Simulation summary

Formula, Space group, Theory, Remark, Bulk modulus [GPa]
V₂CrS₆, P-31m, rVV10, -, 44
Be₃RuTi₄, Im-3m, GGA-PBEsol, -, 154
Ba4H4IBr3, I4mm, GGA-PBEsol, -, 32
Sr₂Ca₂Cd₂P₂BiSb, Cm, GGA-PBEsol, -, 41
K₂PbSnCl₆, R3, GGA-PBEsol, -, 21
CoNi₃Mn₄, Im-3m, GGA-PBEsol, -, 180
YZr₂Al₆, P6/mmm, GGA-PBEsol, -, 102
As₂SSe₂, C2/m, HSE06+D3(BJ), -, 34
Sr₃InO, Pm-3m, BEEF-vdW, -, 36
Ga₂AlAs₃, P31m, PET-OMat-S (machine-learned potential), -, 62
NbVN₂, Pmc2₁, GGA-PBEsol, -, 339
Al₄TeSe₂S, Pm, HSE06+D3(BJ), -, 34
ordered Hf₀.₂₅Zr₀.₇₅Pb₂, Cm, r²SCAN, -, 78
Ca₃MgSe₄, Imm2, GGA-PBEsol, -, 42
Au₄Al₂Sn₃BiSb₂, I-42m, MACE-MPA-0 (machine-learned potential), -, 68
GaAl₂PSb₂, P3m1, GGA-PBEsol, -, 58
Co₄Ni₅PtCu₂, I4/mmm, EAM (force field), -, 169
AlY₂Sc, P4/mmm, PET-MAD-S 1.6 (machine-learned potential), doubtful: it relaxed to a cell whose proportions differ from the given one's by over 8%, 51
YInS₂, R-3m, GGA-PBEsol, -, 48
Pb₄CdTe₅, I4/mmm, GFN1-xTB (tight binding), -, 80
Hf₃NbPd₈, Immm, PET-MAD-S 1.6 (machine-learned potential), -, 165
ZnMg4Se2Te3, I-4m2, GGA-PBEsol, -, 43
Mo3N2, R-3m, SevenNet-0 (machine-learned potential), -, 340
TaNb₂Au₆, R-3m, HSE06, -, 200